* reaction of adsorbed Al(CH3)2 with adsorbed MoO2Cl2 to form adsorbed Al(CH3)2Cl and MoO2Cl on Mo(321): r²SCAN+rVV10//rev-vdW-DF2 (remark: this method puts whole depositions too far uphill) reaction energy (each species adsorbed separately) 0.03 eV
* alpha-Al2O3 (R-3c), Zn on Al's site, in its lowest form at each charge: HSEsol (remark: the supercell may bias an open shell's anisotropy; not checked against measurements) slope of the formation energy with tensile biaxial strain in the (001) plane (charge 0) -108 meV/%, slope of the formation energy with tensile strain under uniaxial stress along [100] (charge 0, minimum over orientations) -61 meV/%, slope of the formation energy with tensile strain under uniaxial stress along [100] (charge 0, maximum over orientations) -23 meV/%
* B on Si's site with added H near the interface of HfO2/SiO2 on Si0.75Ge0.25(001) strained to Si, 3.1 Å into the Si0.75Ge0.25 from interface 1, the upper (001) face of Si0.75Ge0.25 against SiO2: HISS (remark: one site in one model; shallow levels aren't counted) stable charge across the gap of Si0.75Ge0.25 0.00 e
* the third intermediate in the aqueous cleavage of the Si-N bond of SiH(NH2)2-NHSiH3 (a cluster model of hydrogen-rich nitride or polysilazane) by HF, 3 further explicit waters, etchant at 1 mol/L, associative path; at this point: adduct: ωB97M-V/SMD//B3LYP-D4 Si-N Wiberg bond order (bond to the leaving group) 0.61, intrinsic atomic orbital charge on the central Si 1.56 e, intrinsic atomic orbital charge on the leaving N -1.17 e
* reaction Ta(CH3)3Cl2(g) + Si2Cl6(g) + 11/2 H2(g) → TaSi2(s) + 3 CH4(g) + 8 HCl(g): ωB97M-V with measured sublimation enthalpies and rev-vdW-DF2's formation energy of the solid (remark: this method missed its lab check) reaction enthalpy at 298 K 1.85 eV
* zircon (ZrSiO4), Si vacancy defect (Vac_Si), charge -3, spin 1/2, about Cs symmetry, nucleus: O with 2 Zr at 2.06 to 2.15 Å and 1 O at 2.23 Å, with the most spin: DD-PBE0 on HSE06 geometries (remark: this charge is never the stable one) isotropic ¹⁷O hyperfine coupling a -64.4 MHz, axial ¹⁷O hyperfine coupling b (A∥ = a + 2b) -131 MHz, quadrupole coupling eQVzz/h of ¹⁷O -14.8 MHz, net spin on the atom (in its Voronoi cell) 0.878 electrons
* addition reaction MoO2I2 + SiH4 → Mo(SiH3O)(OH)I2 in the gas phase: ωB97X-D3(BJ) Hirshfeld charge on the Mo in the product 0.65 e, Hirshfeld charge on the Si in the product 0.38 e
* oxygen interstitial (O_i) in a-In-Ga-Zn-O with In:Ga:Zn = 2:1:1, at a site where it rests at charge 0 as a peroxide ion, with O bonded to In at 2.25 Å, In at 2.38 Å, In at 2.43 Å, and O bonded to In at 2.27 Å, Ga at 2.34 Å, In at 2.47 Å: HSE06 (relaxed in HSE06) (remark: a learned potential made the glass; not checked against measurements, and a related check on crystals missed; one site in one model; includes a lasting rearrangement of the glass) transition level below conduction band (0/-1) 0.54 eV, transition level below conduction band (-1/-2) 1.01 eV, transition level above valence band (0/-2) 1.62 eV, transition level above valence band (0/-1) 1.85 eV, transition level above valence band (-1/-2) 1.38 eV
* *RuHF4 → *RuF4 + *H on RuAl(100) (Al-terminated): optB88-vdW//rev-vdW-DF2 (remark: the same calculation in rev-vdW-DF2 missed its lab check) activation barrier from the adsorbed reactant 0.60 eV
* splitting of a free GaF2Br molecule into neutral GaF2 and Br fragments: r²SCAN-D4//ωB97X-D3(BJ) (remark: not checked against measurements) bond dissociation energy at 0 K 3.54 eV
* SiH2I2 adsorbed on OH-terminated amorphous InGaZnO4 (6.9 OH nm⁻²), coverage 0.86 per nm², intact: HSE06-D3//r²SCAN+rVV10 (remark: not checked against measurements; one small patch, and a learned potential made the glass; the surface is metastable, as it has a lower form; at best metastable, as a reacted form is lower in r2SCAN+rVV10) adsorption energy (negative if bound) -1.12 eV
* the aqueous cleavage of the Y-O bond of YCl2(H2O)-OY(OH)2(H2O) (a cluster model of Y2O3) by HCl, 3 further explicit waters, etchant at 1 mol/L, its parts already together, a path on which the metal first binds the new group: B3LYP-D4/C-PCM (remark: this method missed its lab check; the metal has fewer neighbors than in many solids, so may react far more easily than its film; the metal may hold too few waters; ωB97M-V's barriers on metals are below measured ones; forms with a further bridge, which can be much lower, were left out) Gibbs energy rise at 25 °C (between the two points that set ωB97M-V's barrier) 50.9 kJ/mol
* a free-standing (111) film of 5 cation layers cut from monoclinic (P21/c) Hf0.5Zr0.5O2, Hf and Zr in alternate planes, with 4 × (O added as a peroxide) on each face per 49 Å² cell: r²SCAN+rVV10 (remark: the same calculation in HSE06 missed its lab check; the k-mesh can miss a band edge) ionisation energy (from the bulk band edge, face with the higher vacuum level) 8.40 eV, ionisation energy (from the bulk band edge, face with the lower vacuum level) 8.25 eV
* hydrogenated amorphous silicon carbon nitride (SiCN:H) with 39 at.% H (model composition Si36N22C28H54), one HF molecule, at one cell's lowest site, centred 1.89 Å from the nearest atom of the undisturbed glass, closest contact H to N 1.34 Å, at rest: r²SCAN+rVV10 (remark: the glass is a bond-switching model; for the intact gas, which may also react with the glass) Bader charge of the molecule -0.17 e, bond length in the molecule 1.098 Å, largest displacement of an atom of the glass 0.32 Å, strain energy of the glass 0.19 eV
* 3C-silicon carbide (F-43m, cubic), substitutional W impurity at the Si site (W_Si), in its lowest form at each charge: DD-r²SCAN (remark: not checked against measurements) relaxation volume (charge +1, Fermi level at the valence band top) 6.6 Å³, relaxation volume (charge +1, Fermi level at the conduction band bottom) 6.3 Å³, slope of the formation energy with tensile biaxial strain in the (001) plane (charge +1, Fermi level at the valence band top, minimum over orientations) -149 meV/%, slope of the formation energy with tensile biaxial strain in the (001) plane (charge +1, Fermi level at the valence band top, maximum over orientations) -91 meV/%, slope of the formation energy with tensile strain under uniaxial stress along [110] (charge +1, Fermi level at the valence band top, minimum over orientations) -79 meV/%, slope of the formation energy with tensile strain under uniaxial stress along [110] (charge +1, Fermi level at the valence band top, maximum over orientations) -48 meV/%
* interstitial H near the interface of amorphous Al2O3 on β-Ga2O3(-201), 1.1 Å into the amorphous Al2O3 from interface 2, bonded to 1 O at charge +1, bonded to 1 Ga at charge -1: HISS (remark: one site in one model; shallow levels aren't counted) stable charge with the Fermi level at the VBM of β-Ga2O3 1 e, stable charge with the Fermi level at the CBM of β-Ga2O3 -1 e
* the aqueous cleavage of the Si-O bond of Si(OH)3-OH by HF2⁻, 1 further explicit water, etchant at 1 mol/L, associative path: LC-ωPBE-D3(BJ)/SMD//B3LYP-D4 (remark: this method missed its lab check; the change with temperature is unreliable; with so few waters the separated reactants lie too high, so the etchant seems too reactive) log10 of the Eyring rate per bond in s⁻¹ (80 °C, 1 mol/L of etchant) 5.0
* homogeneous gas reaction in which VOCl3 and BH3 swap ligands to yield VH(O)Cl2 and BH2Cl: transition-state theory with Eckart tunneling on PW6B95-D3(BJ)//ωB97X-D3(BJ) (remark: not checked against measurements; overstated, as the saddle lies below the reactants) log10 of the rate constant in cm³ molecule⁻¹ s⁻¹ (100 °C, high-pressure limit) -12.4, log10 of the rate constant in cm³ molecule⁻¹ s⁻¹ (200 °C, high-pressure limit) -11.9, log10 of the rate constant in cm³ molecule⁻¹ s⁻¹ (300 °C, high-pressure limit) -12.1, log10 of the rate constant in cm³ molecule⁻¹ s⁻¹ (400 °C, high-pressure limit) -12.2
* single Sr atom on freestanding 1H-WS2 monolayer with an S divacancy formed by removing the top and bottom S atoms of one column: HSE06+rVV10 on r²SCAN+rVV10 geometries (remark: not checked against measurements) barrier to pass through the sheet from where it lands 8.19 eV
* TiSi2 (titanium disilicide) (Fddd, orthorhombic), In diffusing by the vacancy mechanism, on Si's site, paired with a vacancy of Si, axes a < b < c: RPBE on r²SCAN geometries (remark: not checked against measurements; activation energies built on it missed their lab check) migration barrier (within the (001) plane) 0.91 eV, upper bound on the migration barrier (in all three dimensions) 1.05 eV, top of the highest hop in which the guest moves (above the lowest guest-vacancy pair) 0.84 eV
* tetragonal (P42/nmc) ZrO2 with Sc on 3.12% of the cation sites and V on 3.12% of the cation sites, stress-free, one quasi-random Zr30ScVO64 cell: r²SCAN+rVV10 effective coordination number of O 3.2, mean bond length of O 2.125 Å
* amorphous In-Ga-Zn oxide (In:Ga:Zn = 1:1:2), O atom (bonded to 1 In and 3 Zn; 3.62 Å from the defect) at an O vacancy (charge 0; the missing O was bonded to 1 In, 1 Ga and 2 Zn; nearest metals Zn at 1.6 Å, In at 1.9 Å, Zn at 2.3 Å, Ga at 2.5 Å and Zn at 3.2 Å): HSE06 on r²SCAN geometries (remark: such values missed their lab check; a learned potential made the glass; it may ionize in a larger cell; includes a lasting rearrangement of the glass) quadrupole coupling C_Q of ¹⁷O -1.42 MHz
* β-silicon nitride (P63/m, hexagonal), substitutional vanadium impurity at the Si site, net spin 2 μB at charge -1 and 3 μB at charge -2: DD-r²SCAN (remark: such values missed their lab check) relaxation energy (charge -1, from the geometry of charge -2) 0.82 eV, Huang Rhys factor (charge -1, from the geometry of charge -2) 11, effective phonon energy (charge -1, along the -1/-2 configuration coordinate) 62 meV, relaxation energy (charge -2, from the geometry of charge -1) 0.76 eV, Huang Rhys factor (charge -2, from the geometry of charge -1) 11, effective phonon energy (charge -2, along the -1/-2 configuration coordinate) 57 meV
* Si3Ge (P-4m2) doped with bismuth to 2.5×10²⁰ cm⁻³ (2.08% of the germanium sites), ordered alloy, periodic array of neutral dopants, at the undoped r2SCAN lattice, no spin-orbit coupling: r2SCAN (remark: not checked against measurements) band velocity relative to the undoped band's (corrected for the array's band folding, at the Fermi surface) 1.02, spectral weight kept by the unfolded band (at the Fermi surface) 88 %, share of the band on Bi (at the Fermi surface) 5.2 %, share of the band on the replaced atom before doping (at the Fermi surface) 0.9 %
* Si (silicon), Ge interstitial (Ge_i), in its lowest form at each charge: r2SCAN isotropic principal value of the elastic dipole (positive if it expands the crystal) (charge +2, Fermi level at the valence band top) 9.8 eV
* Br-covered Ir(111) (3.9 Br atoms per nm² on the terrace), etch step *IrBr2 + *Br → IrBr3(g) (the Ir is an adatom, and takes Br from the terrace), 1.02 nm² cell: r²SCAN+rVV10 (remark: the saddle may be that of another motion) Ir-Br distance at the transition state (a bond that the reaction forms) 3.70 Å, Ir-Br distance at the transition state (a bond that the reaction breaks, shorter of two) 3.26 Å, Ir-Br distance at the transition state (a bond that the reaction breaks, longer of two) 3.39 Å, lower bound on the transition state's imaginary frequency 36 cm-1
* MoO2(NH2)Br/β-Mo2N(001) (mixed Mo/N termination): rev-vdW-DF2 net Bader charge on the adsorbate -1.41 e, work function change on adsorption (one adsorbate per 1.08 nm²) 0.18 eV, highest harmonic wavenumber of the adsorbate 3448 cm-1
* a-TiO2 (4.1 OH/nm²), ethanol adsorbed, 1.46 nm² cell: r²SCAN+rVV10 (remark: one patch of a glass that a learned potential made) shortest distance from the molecule's O to the surface's Ti 2.09 Å, shortest distance from the molecule's H to the surface's O 1.60 Å, elongation of the molecule's most stretched O-H bond on adsorption 4 %, net Bader charge of the adsorbed molecule 0.07 e
* wurtzite AlN with Ca on 16.7% of the cation sites and Ti on 16.7% of the cation sites, (0001) film at 0% biaxial strain, one quasi-random Al32Ca8Ti8N48 cell: LDA (remark: the same calculation in r2SCAN+rVV10 missed its lab check) optical permittivity perpendicular to c 5.62, optical permittivity along c 5.86
* dissociation of adsorbed H2O into adsorbed OH and H on Ru(0001) with 1.3 preadsorbed ethylbenzene molecules per nm², 1.59 nm² cell, PhEt: ethylbenzene: harmonic transition-state theory on r²SCAN+rVV10//rev-vdW-DF2 (remark: the same calculation in rev-vdW-DF2 missed its lab check on clean surfaces' barriers; any barrier to entering the layer is left out) log10 of the reaction probability per collision from the gas (300 °C, if the layer doesn't block it) -1.3
* substitutional I impurity at a lattice site 4.0 Å beneath the (110) surface of Rh: r²SCAN+rVV10 on rescaled rev-vdW-DF2 geometries (remark: the same calculation in rev-vdW-DF2 missed its lab check on pure metals) substitution energy (I taken from gaseous HI minus ½ H2, Rh returned to solid Rh) 2.32 eV, segregation energy (from the like site 5.2 Å deep, negative if this site is favored) -0.09 eV
* Nb1 Pd2 (Immm, orthorhombic): TASK (remark: not checked against measurements) Fermi surface area summed over both spins 35.6 Å⁻², mean Fermi velocity 6.60 ×10⁵ m/s, density of states at the Fermi level 0.547 states/(eV atom)